| Formula | System | Method | Remark | Energy relative to AbA Ba stacking [meV per unit cell] | Interlayer spacing between the facing atomic planes [Å] | Electrostatic potential step (vacuum above minus below) [mV] |
|---|---|---|---|---|---|---|
| bilayer of boron phosphide on WSSe (Se-W-S from the bottom) with its upper layer shifted 1/6 of the cell's long diagonal from AbA Ac stacking | sites lettered from the bottom, anions in capitals, strained to a common lattice, AbA Ba is at 1/3 | r2SCAN+rVV10 | not checked against measurements | 12.66 | 3.647 | -637.5 |